First-principles data

[Ru(NH3)3(H2O)3]³⁺(aq), octahedral coordination, spin doublet
functional: ωB97M-V/SMD//B3LYP-D4 with no outer waters
lowest Wiberg bond order from Ru to ammonia: 0.49
highest Wiberg bond order from Ru to ammonia: 0.50
lowest Wiberg bond order from Ru to water: 0.30
highest Wiberg bond order from Ru to water: 0.33

aqueous [Ru(NH3)2(H2O)4]²⁺, octahedral, singlet
functional: ωB97M-V/SMD//B3LYP-D4 with no outer waters
lowest Wiberg bond order from Ru to ammonia: 0.43
highest Wiberg bond order from Ru to ammonia: 0.44
lowest Wiberg bond order from Ru to water: 0.24
highest Wiberg bond order from Ru to water: 0.29

aqueous species Ru(NH3)4(OH)(H2O)²⁺, octahedral coordination, spin doublet
functional: ωB97M-V/SMD//B3LYP-D4 with no outer waters
lowest Wiberg bond order from Ru to ammonia: 0.36
highest Wiberg bond order from Ru to ammonia: 0.47
Wiberg bond order from Ru to hydroxide: 0.70
Wiberg bond order from Ru to water: 0.26